MgScPt (Pnma, orthorhombic) by r²SCAN => electronic density of states near the Fermi level (within about 0.4 eV) 0.590 states/eV per atom
Ta₂WMoSe₈ (P6̄m2, hexagonal), point defect P(Se) (site 2 of 4), 1 of 32 replaced by r²SCAN (remark: doubtful: the cells may differ in a second way, such as a distortion that only some of them made, so their differences needn't come from the stated change) => electronic density of states near the Fermi level (within about 0.4 eV) 0.397 states/eV per atom
MnFe₂Pd₃Ni₃ (R32, rhombohedral) by r²SCAN => electronic density of states near the Fermi level (within about 0.4 eV) 0.657 states/eV per atom, spin polarization P close to the Fermi level -57.42 %, maximum site-projected spin moment 3.923 μB, ΔE_mix vs. P6̄m2 FePdNi and P6̄m2 MnPdNi -8.576 meV atom⁻¹
HfMoN (P4/nmm) by GGA-PBEsol => electronic density of states near the Fermi level (within about 0.4 eV) 0.423 states/eV per atom, shear modulus (VRH average) 153.1 GPa, Hill Young's modulus E_H 386.9 GPa, C11 491.0 GPa, C12 159.4 GPa, C13 165.5 GPa